DFT results

r²SCAN run on RbSi₂O₄(OH) (Pna2₁, #33) finished: Bader partial charge averaged over Rb sites = 0.90 e, Bader partial charge averaged over H sites = 0.66 e, Bader partial charge averaged over Si sites = 3.34 e, Bader partial charge averaged over O sites = -1.65 e
r2SCAN+rVV10 run on P₂Se₃ (P2₁/c, #14) finished: Bader partial charge averaged over P sites = 0.37 e, Bader partial charge averaged over Se sites = -0.24 e
r²SCAN run on CaCuSb2 (P4/nmm) finished: Bader partial charge averaged over Ca sites = 1.40 e, Bader partial charge averaged over Cu sites = -0.12 e, Bader partial charge averaged over Sb sites = -0.64 e
r²SCAN run on SrPtP (P-6m2) finished: Bader partial charge averaged over Sr sites = 1.45 e, Bader partial charge averaged over Pt sites = -0.88 e, Bader partial charge averaged over P sites = -0.57 e
r²SCAN run on BaCuAl (Pnma, #62) finished: Bader partial charge averaged over Ba sites = 1.05 e, Bader partial charge averaged over Cu sites = -1.16 e, Bader partial charge averaged over Al sites = 0.11 e
r²SCAN run on ZnB₂S₄O₁₆ (P2₁/c, #14) finished: Bader partial charge averaged over Zn sites = 1.55 e, Bader partial charge averaged over B sites = 2.46 e, Bader partial charge averaged over S sites = 4.10 e, Bader partial charge averaged over O sites = -1.43 e
r²SCAN run on Pt2AgB2 (I4/mmm) finished: Bader partial charge averaged over Pt sites = -0.72 e, Bader partial charge averaged over Ag sites = 0.02 e, Bader partial charge averaged over B sites = 0.71 e
r2SCAN+rVV10 run on Na₂SnS₃·7H₂O (P-1, #2) finished: Bader partial charge averaged over Na sites = 0.89 e, Bader partial charge averaged over Sn sites = 1.59 e, Bader partial charge averaged over O sites = -1.25 e, Bader partial charge averaged over H sites = 0.60 e, Bader partial charge averaged over S sites = -0.99 e
r²SCAN run on ZrRh₂Pt₈ (C2/m, #12) finished: Bader partial charge averaged over Zr sites = 1.95 e, Bader partial charge averaged over Rh sites = 0.22 e, Bader partial charge averaged over Pt sites = -0.30 e
r²SCAN run on Yb5Pt2 (C2/c) finished: Bader partial charge averaged over Yb sites = 1.00 e, Bader partial charge averaged over Pt sites = -2.51 e
r²SCAN run on K2CdZn2S4 (C2/m) finished: Bader partial charge averaged over K sites = 0.83 e, Bader partial charge averaged over Cd sites = 0.97 e, Bader partial charge averaged over Zn sites = 0.92 e, Bader partial charge averaged over S sites = -1.12 e
r²SCAN run on K₂Li(SCN)₃ (Pna2₁, #33) finished: Bader partial charge averaged over K sites = 0.86 e, Bader partial charge averaged over Li sites = 0.90 e, Bader partial charge averaged over C sites = 0.53 e, Bader partial charge averaged over N sites = -1.50 e, Bader partial charge averaged over S sites = 0.09 e
r²SCAN run on Cu₂Mg₇O₉ (P-1, #2) finished: Bader partial charge averaged over Cu sites = 1.13 e, Bader partial charge averaged over Mg sites = 1.75 e, Bader partial charge averaged over O sites = -1.61 e
r²SCAN run on K₂CeCu₂S₄ (C2/m, #12) finished: Bader partial charge averaged over K sites = 0.82 e, Bader partial charge averaged over Ce sites = 1.90 e, Bader partial charge averaged over Cu sites = 0.48 e, Bader partial charge averaged over S sites = -1.12 e
r²SCAN run on PrZn5 (P6/mmm) finished: Bader partial charge averaged over Pr sites = 1.42 e, Bader partial charge averaged over Zn sites = -0.28 e
r2SCAN+rVV10 run on Hg₃(SO₄)₂(OH)₂·H₂O (C2/c, #15) finished: Bader partial charge averaged over Hg sites = 1.21 e, Bader partial charge averaged over H sites = 0.64 e, Bader partial charge averaged over S sites = 4.03 e, Bader partial charge averaged over O sites = -1.30 e